## δ3-molybdenum mononitride, V_N^0 (site 2 of 2), in the nitrogen-rich limit, using a cell of 32 atoms
DFT-PBEsol results
defect formation enthalpy ΔHf: 2.00 eV

## rhombohedral magnesium tin arsenide Mg2Sn2As3 (#160), Mg_Sn^0 (6-fold site), 28 atoms per supercell
DFT-r2SCAN results
electronic density of states near the Fermi level (within about 0.4 eV): 0.280 states/eV per atom

## tetragonal strontium hafnium zirconium oxide Sr2HfZrO6 (#87)
DFT-PBEsol results
remark: doubtful
harmonic average of the effective mass of holes over crystal directions: 2.723 mₑ

## orthorhombic nickel monogermanide (NiGe) (#59), (010) facet, thickness t = 8.4 Å
DFT-PBE results
avg. NN distance rNN: 2.384 Å
vertical distance between the film's topmost and bottommost nuclei: 6.716 Å
closest atom–atom distance: 2.347 Å

## rhombohedral ordered Ge0.1Si0.9 (#160), V_Si^0 (site 1 of 9), 30 atoms per supercell
DFT (LDA) results
average outward breathing displacement of the defect's nearest neighbours: -0.349 Å
largest displacement magnitude among host-lattice atoms: 0.626 Å

## trigonal TaMo3S5Se3 (#156)
DFT (LDA) results
remark: doubtful: it includes the strain energy of another functional's geometry
formation enthalpy: -0.97 eV/atom

## monoclinic intermetallic NiAl2(100) surface (#12), thickness t = 6.3 Å
EAM (force field) results
surface formation energy: 1.61 J m⁻²

## MgZn2Te3 (Imm2), (100) surface, 6.5 Å film
PET-OMAD-S (machine-learned potential) results
surface formation energy: 0.34 J m⁻²

## trigonal WSSe (#156), two-dimensional (2D) nanosheet, 4-layer slab
PBE+D3(BJ) results
remark: doubtful
work function: 3.27 eV

## Al3N2As, (100) film, about 10 Å thick (on the ordered crystal's own axes), with P for the outermost As
DFT-PBE results
valence band maximum below the vacuum level: 5.17 eV

## monoclinic OsSbSe(001) surface (#14), thickness t = 8.9 Å
DFT-PBEsol results
surface formation energy: 1.32 J m⁻²

## V3B2 (P4/mbm), (100) surface, 8.5 Å film
PET-OMAD-S (machine-learned potential) results
surface formation energy: 3.95 J m⁻²

## rhombohedral scandium sesquitelluride (Sc2Te3) (#166), two-dimensional (2D) nanosheet, 1L
PBE+D2 results
calculated minimum direct energy gap: 0.994 eV

## monoclinic intermetallic Li2Ag5(100) surface (#12), thickness t = 14.6 Å
DFT-PBE results
calculated bandgap energy: 0.00 eV

## trigonal indium aluminum phosphide In2AlP3(11-20) surface (#156), thickness t = 4.1 Å
DFT-PBEsol results
surface formation energy: 0.62 J m⁻²

## monoclinic ordered MoS1.25Se0.75 (#6)
DFT (LDA) results
formation enthalpy: -0.94 eV/atom

## trigonal ordered Sn0.25Si0.25Ge0.5(11-20) surface (#156), hydrogen-terminated film, 4.1 Å thick
optB88-vdW results
remark: doubtful: it includes the strain energy of another functional's geometry
surface energy referenced to the bulk and molecular H2: 0.292 J m⁻²

## monoclinic BiSbSTe2(010) surface (#12), thickness t = 6.3 Å
DFT (LDA) results
remark: doubtful: the gap is so narrow that the bands may be crossed or inverted
calculated minimum direct energy gap: 0.084 eV

## orthorhombic potassium scandium bromide KScBr4(010) surface (#65), thickness t = 21.2 Å
DFT-PBEsol results
surface formation energy: 0.05 J m⁻²

## tetragonal hafnium tin sulfide HfSnS4 (#119)
HSE06@PBE results
calculated bandgap energy: 1.68 eV

## WTiO4 (Cmmm), (010) surface, 10.3 Å film
DFT-PBEsol results
work function: 4.70 eV

## rhombohedral ordered MnS0.5Se0.5 (#166), Se_Mn^0, 28 atoms per supercell
DFT (LDA) results
remark: doubtful: the moment doesn't fit the electron count, so bands are partly filled on this k-mesh
total magnetic moment per cell: 1.297 μ_B
maximum local spin moment: 4.295 μ_B

## tetragonal intermetallic Al3Sn (#139)
DFT-r2SCAN results
electronic density of states near the Fermi level (within about 0.4 eV): 0.445 states/eV per atom

## monoclinic NaYSeS (#8)
TPSS results
remark: doubtful: it includes the strain energy of another functional's geometry
ΔH_mix relative to NaYS2 (R-3m) and NaYSe2 (R-3m): 5.554 meV per atom

## As2Sb2Se3Te3, As_Se^0 (next to 1 Sb) in a sheet, 30-atom simulation cell, with respect to the elemental phases
PET-OMat-S (machine-learned potential) results
defect formation enthalpy ΔHf: 0.91 eV

## tetragonal SnSi2Ge3 (#119)
PET-OMAD-S (machine-learned potential) results
volume per atom: 23.4 Å³ per atom

## cubic copper tantalum selenide (Cu3TaSe4) (#215), S_Se, 1/16 substitution
MACE-MPA-0 (machine-learned potential) results
substitutional energy: -0.20 eV

## SiO2 (C2221), (110) surface, 12.9 Å film
DFT (LDA) results
EA: 4.80 eV
observed: SiO2 (amorphous): electron affinity = 0.9 eV (300 K, approximate)

## orthorhombic lead titanium oxide (PbTiO3) (#25), N_O (site 1 of 3), doped at 1 in 18, biaxially strained by +0.75% in the (100) plane
MACE-MPA-0 (machine-learned potential) results
substitutional energy: 4.08 eV

## orthorhombic intermetallic W2Co5Mo (#65)
MACE-MPA-0 (machine-learned potential) results
remark: doubtful: the cell and its end members may not have kept one structure
ΔH_mix relative to WMo3 (P2/m) and WCo3 (P2/m): -4.144 meV per atom

## LiNbS3 (R3c), (11-20) surface, 9.5 Å film
DFT-PBE results
valence band maximum below the vacuum level: 6.38 eV

## BaSrTi2O6 (Fm-3m)
DFT-r2SCAN results
ε∞ (isotropic average): 5.849
orientationally averaged refractive index in the long-wavelength limit: 2.418
birefringence (ne − no): 0.000
observed: Ba0.5Sr0.5TiO3 (alloy, Pm-3m): electronic permittivity = 5.37 (298 K, square of refractive index, film deposited at 0% OMR, refractive index squared), refractive index = 2.37 (film, at 600 nm, 298 K)